First-principles data

When a free-standing (011) film of 8 cation layers cut from polar orthorhombic (Pca21) HfO2 (polar axis c, 1×2 cell, with 3 × (F⁻ added on the positive face and O replaced by F on the negative face) per 74 Å² cell) is calculated with r2SCAN+rVV10 (remark: not checked against measurements; includes the effect of the field from its faces' net charge; the bare film is only metastable; it may have no barrier to the lower form; only metastable), the ΔE per added surface charge pair vs. the bare slab (HF consumed, H2O released, ΔE < 0 is favorable) is -3.530 eV.
When an antipolar Pbca ZrO2 (001) slab in vacuum (6 cation layers) (indexed on a 10.1 × 5.3 × 5.1 Å cell, with 2 H2O taken up on each face per 53 Å² cell) is calculated with r2SCAN+rVV10 (remark: this method missed its lab check; the bare film is only metastable), the E_ads per H2O on the clean slab (negative if exothermic) is -2.336 eV.
We ran PBEsol on r2SCAN+rVV10 geometries on a t-Hf0.5Zr0.5O2 (110) slab in vacuum (P42/nmc, 6 cation layers) (indexed on a 3.6 × 3.6 × 5.2 Å cell, Hf and Zr in alternate planes, with 2 × (O replaced by NH) on each face per 26 Å² cell) (remark: not checked against measurements; the bare film is only metastable; it may have no barrier to the lower form; only metastable) and found that its ΔE per O → NH substitution vs. the bare slab (NH3 in, H2O out, negative if favorable) is 0.779 eV.